First-principles data

compound; space group; method; remark; result
ordered RhIn0.2Al0.8; P4/mmm; DFT-r2SCAN; metallic, and in good metals electrons carry most of the heat; "electronic thermal conductivity LσT at 300 K (Wiedemann–Franz) 110 W m⁻¹ K⁻¹; bulk modulus divided by modulus of rigidity 1.96; compressional wave velocity 6.20 km/s; transverse wave speed cT 3.42 km/s; average elastic wave velocity vm 3.81 km/s; Debye characteristic temperature 472 K; minimum phonon thermal conductivity 1.3 W m⁻¹ K⁻¹"
Ti3Rh; Cmcm; DFT-r2SCAN; metallic, and in good metals electrons carry most of the heat; "electronic thermal conductivity LσT at 300 K (Wiedemann–Franz) 17 W m⁻¹ K⁻¹; bulk modulus divided by modulus of rigidity 2.42; compressional wave velocity 5.94 km/s; transverse wave speed cT 3.07 km/s; average elastic wave velocity vm 3.44 km/s; Debye characteristic temperature 408 K; minimum phonon thermal conductivity 1.1 W m⁻¹ K⁻¹"
Sr2Mg3Zn2; C2/m; DFT-r2SCAN; metallic, and in good metals electrons carry most of the heat; "electronic thermal conductivity LσT at 300 K (Wiedemann–Franz) 30 W m⁻¹ K⁻¹; bulk modulus divided by modulus of rigidity 2.00; compressional wave velocity 3.95 km/s; transverse wave speed cT 2.17 km/s; average elastic wave velocity vm 2.41 km/s; Debye characteristic temperature 239 K; minimum phonon thermal conductivity 0.51 W m⁻¹ K⁻¹"
TiTaCu; P4/nmm; DFT-r2SCAN; metallic, and in good metals electrons carry most of the heat; "electronic thermal conductivity LσT at 300 K (Wiedemann–Franz) 27 W m⁻¹ K⁻¹; bulk modulus divided by modulus of rigidity 2.62; compressional wave velocity 4.78 km/s; transverse wave speed cT 2.40 km/s; average elastic wave velocity vm 2.69 km/s; Debye characteristic temperature 322 K; minimum phonon thermal conductivity 0.86 W m⁻¹ K⁻¹"
CaRuAsF; P4/nmm; DFT-r2SCAN; metallic, and in good metals electrons carry most of the heat; "electronic thermal conductivity LσT at 300 K (Wiedemann–Franz) 25 W m⁻¹ K⁻¹; bulk modulus divided by modulus of rigidity 1.98; compressional wave velocity 5.06 km/s; transverse wave speed cT 2.78 km/s; average elastic wave velocity vm 3.10 km/s; Debye characteristic temperature 362 K; minimum phonon thermal conductivity 0.91 W m⁻¹ K⁻¹"
LaZn3Al; I4mm; DFT-r2SCAN; metallic, and in good metals electrons carry most of the heat; "electronic thermal conductivity LσT at 300 K (Wiedemann–Franz) 40 W m⁻¹ K⁻¹; bulk modulus divided by modulus of rigidity 1.65; compressional wave velocity 4.74 km/s; transverse wave speed cT 2.74 km/s; average elastic wave velocity vm 3.05 km/s; Debye characteristic temperature 336 K; minimum phonon thermal conductivity 0.78 W m⁻¹ K⁻¹"
MgNi2Al; P4/mmm; DFT-r2SCAN; metallic, and in good metals electrons carry most of the heat; "electronic thermal conductivity LσT at 300 K (Wiedemann–Franz) 110 W m⁻¹ K⁻¹; bulk modulus divided by modulus of rigidity 2.31; compressional wave velocity 5.98 km/s; transverse wave speed cT 3.13 km/s; average elastic wave velocity vm 3.50 km/s; Debye characteristic temperature 447 K; minimum phonon thermal conductivity 1.2 W m⁻¹ K⁻¹"
antiperovskite Co3CuN; -; DFT-r2SCAN; metallic, and in good metals electrons carry most of the heat; "Wiedemann–Franz estimate of the electron thermal conductivity in PBEsol at 300 K 16 W m⁻¹ K⁻¹; bulk modulus divided by modulus of rigidity 2.14; compressional wave velocity 6.53 km/s; transverse wave speed cT 3.50 km/s; average elastic wave velocity vm 3.91 km/s; Debye characteristic temperature 535 K; minimum phonon thermal conductivity 1.6 W m⁻¹ K⁻¹"